Simulation summary

When the Ag 3d5/2 core level of BaAg2Sn [R-3m] is calculated with HSE06 hybrid DFT, the core-electron binding energy (CEBE) measured from the Fermi level is 366.83 eV.
When reznitskyite (CaMgVO4F) is calculated with r2SCAN meta-GGA, the Ca a-axis RMS displacement at 298 K is 0.116 Å, the rms displacement of Ca along the b axis at 298 K is 0.078 Å, the 298 K rms displacement ⟨u_c²⟩^(1/2) of calcium atoms is 0.172 Å, the Mg a-axis RMS displacement at 298 K is 0.082 Å, the rms displacement of Mg along the b axis at 298 K is 0.082 Å and the 298 K rms displacement ⟨u_c²⟩^(1/2) of magnesium atoms is 0.081 Å.
When monoclinic Ba4Au2AsP [P2/m] is calculated with r2SCAN+rVV10, the averaged Ba self-IFC is 61 N/m, the averaged Au self-IFC is 27 N/m, the averaged As self-IFC is 65 N/m and the averaged P self-IFC is 62 N/m.
When monoclinic CsUO3F [P21/m] (at T = 300 K) is calculated with r2SCAN meta-GGA, the median speed of the phonons responsible for heat conduction along the easiest heat-flow direction is 1.6 km s⁻¹ and the median phonon lifetime (heat-carrying modes, κ_max direction) is 2.7 ps.
When tetragonal YAgF4 [P4/mmm] is calculated with r2SCAN meta-GGA, the volume per atom is 14 Å^3/atom.
We ran r2SCAN meta-GGA on orthorhombic LaNi2AsN [Cmcm] (remark: without LO-TO splitting) and found that its highest Γ-point phonon frequency is 524 cm⁻¹.
We ran r2SCAN+U on GeVO2 [C2/m] (remark: has imaginary modes; may be too low, without LO-TO splitting) and found that its maximum phonon frequency is 577 cm⁻¹.
We ran r2SCAN+U on monoclinic MgMnO(PO4) [Cc] and found that its Mg a-axis RMS displacement at 298 K is 0.093 Å, its rms displacement of Mg along the b axis at 298 K is 0.074 Å, its 298 K rms displacement ⟨u_c²⟩^(1/2) of magnesium atoms is 0.103 Å, its Mn a-axis RMS displacement at 298 K is 0.065 Å, its rms displacement of Mn along the b axis at 298 K is 0.074 Å and its 298 K rms displacement ⟨u_c²⟩^(1/2) of manganese atoms is 0.061 Å.